Computed values

crystal, space group, system, method, density of states within about 0.4 eV of the Fermi level [states/eV per atom]
La4PtSeS2, P2/m, -, GGA-PBEsol, 0.637
Ba8Pd3P (barium palladium phosphide), R-3m, "neutral P_Pd, calculated in a cell of 24 atoms", r2SCAN meta-GGA, 0.738
intermetallic Ta3Mn, Pm-3n, "Nb_Ta, 1/24 substitution", r2SCAN+rVV10, 0.993
Zr3AlC, Cmcm, "Hf substituting for Zr (15-fold site), 1 in 18", HSE06 hybrid DFT, 0.491
Ca2Pd3AgAs4 (calcium palladium silver arsenide), P-4m2, "Cd_Ag, 1/4 substitution", r2SCAN+SOC, 0.332
intermetallic AuCu6Sn5, P-6m2, "neutral Va_Cu (site 3 of 3), calculated in a cell of 36 atoms", GGA-PBEsol, 0.371
Sr2Ir4ZnSn3, P-4m2, "neutral Sr vacancy, 30-atom cell", r2SCAN+SOC, 0.413
InBP2, R3m, "S substituting for P (next to 3 B), 25% S", r2SCAN meta-GGA, 0.215
Al5N4P, I-4m2, -, GGA-PBEsol, 0.087
intermetallic SrAuZn2Sn, I4mm, "Ge_Sn, 20% Ge-doped", DFT-LDA, 0.359
Sn4Se3STe4, Cm, -, HSE06 hybrid DFT, 0.173
rock-salt mercuric sulfide, Fm-3m, -, HSE06 hybrid DFT, 0.301